r2SCAN with HSE06's shift run on amorphous Si₂₄.₉Ca₁₈O₃₆N₂₁.₁ (remark: a learned potential made the glass) finished: computed optical gap E_opt from Tauc extrapolation = 5.119 eV, n (λ = 633 nm) = 1.794